{"compound": "CaAl₂Se₄", "system": "(100) slab, ~7 Å thick, indexed on the ordered crystal's axes, outermost Se replaced by S", "method": "HISS", "theoretical band-gap energy [eV]": 4.66}
{"compound": "InGaNAs", "space_group": "R3m", "system": "(11-20) surface, 7.4 Å film", "method": "HISS", "remark": "doubtful: it includes the strain energy of another functional's geometry", "surface formation energy [J m⁻²]": 0.21}
{"compound": "trigonal Ba₂CaScTi₂O₉", "space_group": "No. 164", "method": "SevenNet-0 (machine-learned potential)", "VRH shear modulus G [GPa]": 70.86, "E_VRH [GPa]": 182.5, "C11 [GPa]": 250.2, "C12 [GPa]": 94.68, "C13 [GPa]": 89.69, "C33 [GPa]": 241.3}
{"compound": "monoclinic hafnium tritelluride", "space_group": "No. 11", "system": "point defect Ti_Hf, 1 out of 8", "method": "HSE06+D3(BJ)", "energy of substitution [eV]": 0.77}
{"compound": "cubic VWMoRu", "space_group": "No. 216", "method": "DFT-LDA", "mean density of states in a window of roughly ±0.4 eV centred on EF [states/eV per atom]": 1.050}
{"compound": "rhombohedral ordered BaPd₃Ga₀.₅Al₀.₅", "space_group": "No. 148", "system": "(11-20) facet, slab thickness = 6.6 Å", "method": "r2SCAN meta-GGA", "vacuum work function [eV]": 3.69}
{"compound": "orthorhombic SnGe₅Si₈", "space_group": "No. 44", "method": "HSE06 hybrid DFT", "theoretical widest band gap in the vicinity of the Fermi level [eV]": 0.640, "theoretical HOMO-LUMO gap [eV]": 0.640}
{"compound": "tetragonal Ir₃CuAl₄", "space_group": "No. 123", "system": "(1 1 0) facet, slab thickness = 6.3 Å", "method": "HSE06 hybrid DFT", "vacuum work function [eV]": 4.96}
{"compound": "tetragonal Fe₃Pt₂Ni", "space_group": "No. 123", "system": "(1 1 0) facet, slab thickness = 7.5 Å", "method": "PET-OMat-S (machine-learned potential)", "surface formation energy [J m⁻²]": 2.19}
{"compound": "cubic Pt₃In₇", "space_group": "No. 229", "method": "HSEsol", "mean density of states in a window of roughly ±0.4 eV centred on EF [states/eV per atom]": 0.206}
{"compound": "tetragonal NiIn₂Te₄", "space_group": "No. 82", "method": "r2SCAN meta-GGA", "unit cell dimension a [angstrom]": 6.037, "c lattice constant [angstrom]": 12.32}
{"compound": "monoclinic Mg₅VO₆", "space_group": "No. 12", "system": "(0 1 0) facet, slab thickness = 4.5 Å", "method": "HSE06 hybrid DFT", "remark": "doubtful: the k-mesh, or the interpolation on it, may be too coarse", "vacuum work function [eV]": 2.87}
{"compound": "orthorhombic WAg", "space_group": "No. 67", "system": "(1 0 0) facet, slab thickness = 9.4 Å", "method": "DFT-LDA", "remark": "doubtful: it includes the strain energy of another functional's geometry", "surface formation energy [J m⁻²]": 2.29}
{"compound": "tetragonal CuHfP₂", "space_group": "No. 129", "method": "SevenNet-l3i5 (machine-learned potential)", "C44 [GPa]": 37.40, "VRH Poisson's ratio": 0.402, "vL (polycrystal) [km s⁻¹]": 4.916, "transverse wave speed cT in a polycrystalline solid [km s⁻¹]": 1.986, "ΘD (elastic) [K]": 273.0}
{"compound": "WAgCu", "system": "(100) slab, thickness ≈ 11 Å", "method": "r2SCAN-L", "mean density of states in a window of roughly ±0.2 eV centred on EF [states/eV per atom]": 0.624}
{"compound": "tetragonal Sc₅RhGa₄", "space_group": "No. 123", "system": "(1 1 0) facet, slab thickness = 9.3 Å", "method": "r2SCAN meta-GGA", "mean density of states in a window of roughly ±0.2 eV centred on EF [states/eV per atom]": 0.694}